First-principles data

When the point defect Cd(Ag) in La2AgP2O (C2/m, No. 12) (1-in-6 replacement) is calculated with GGA-PBEsol, the substitution energy is 0.43 eV.

When the point defect Fe(Ni) in La2YNi (P4mm, No. 99) (1-in-8 replacement) is calculated with r2SCAN+rVV10, the substitution energy is 1.57 eV.

When Ca3RhSn3 (C2/m) is calculated with PET-OMat-S (machine-learned potential) (remark: without LO-TO splitting), the highest-frequency Γ mode without LO–TO splitting is 191 cm-1.

When the point defect Ga(Ge) (next to 1 S) in ordered GeS0.5Te0.5 (Pmc21, No. 26) (1-in-16 replacement) is calculated with r2SCAN+rVV10, the substitution energy is -0.02 eV.

We ran PET-OMat-S (machine-learned potential) on the point defect Sn(In) in Sc3AuIn2 (P4/mmm, No. 123) (1-in-8 replacement) and found that its substitution energy is -0.20 eV.

When the point defect Sr(Ca) in 6R-CaSi2 (1-in-8 replacement) is calculated with optB88-vdW, the D(E) averaged from about 0.4 eV below to about 0.4 eV above EF is 0.175 states/eV per atom.

We ran HSE06 hybrid DFT on ordered BaSe0.4S0.4Te0.2 (Immm, No. 71) and found that its mass per unit volume is 4.724 g/cm^3, its avg. NN distance rNN is 3.251 angstrom, its a is 4.673 angstrom, its unit-cell edge length b is 6.659 angstrom, its unit-cell parameter c is 23.41 angstrom and its mean bond length at the Se site for 6-fold coordination is 3.307 angstrom.

We ran HSE06 hybrid DFT on the point defect S(Bi) in Ba2ZnBi2 (C2/c, No. 15) (1-in-12 replacement) (remark: doubtful: it includes the strain energy of another functional's geometry) and found that its substitution energy is -0.69 eV.

When the (110) surface of CaScSe2 (P4/mmm) (14.0 Å film) is calculated with HSE06 hybrid DFT, the D(E) averaged from about 0.2 eV below to about 0.2 eV above EF is 0.327 states/eV per atom.

We ran HSE12+SOC on a (110)-oriented LaAgInGa surface (F-43m, No. 216) (film thickness 10.0 Å) (remark: doubtful) and found that its work function is 3.62 eV.

We ran DD-r2SCANH on the point defect v(N)^0 (site 1 of 8) in ordered Sc0.125Ga0.625Al0.25N (Cm, No. 8) (simulation box of 32 atoms) and found that its calculated gap between the highest occupied and lowest unoccupied levels is 1.572 eV, its total spin moment per cell is 1 μB and its max. atomic spin moment ms is 0.167 μB.

We ran r2SCAN+rVV10 on the point defect Na(K)^0 (next to 4 As, 4 K and 3 Na) in ordered Rb0.5K1.5NaAs (P3m1, No. 156) (relative to the pure elements, supercell of 32 atoms) and found that its E_form is 0.13 eV.

We ran GGA-PBEsol on the point defect Hf(Ti) in B19 TiPd (Pmma, No. 51) (1-in-16 replacement) and found that its substitution energy is -0.10 eV.

When the point defect Hg(i)^0 in MgHg3Zn2Te6 (P3m1, No. 156) (relative to the pure elements, supercell of 36 atoms) is calculated with GGA-PBEsol, the E_form is 1.27 eV.

When TaWMo2Ru2Pt2 (Cmmm, No. 65) is calculated with r2SCAN meta-GGA, the mass per unit volume is 15.80 g/cm^3, the avg. NN distance rNN is 2.757 angstrom, the mean bond length at the W site for 12-fold coordination is 2.764 angstrom and the mean bond length at the Ta site for 12-fold coordination is 2.785 angstrom.

We ran HSE06 hybrid DFT on the point defect v(Ca)^0 in Ca2Ir3AuGe4 (P-4m2, No. 115) (simulation box of 40 atoms) and found that its D(E) averaged from about 0.4 eV below to about 0.4 eV above EF is 0.460 states/eV per atom.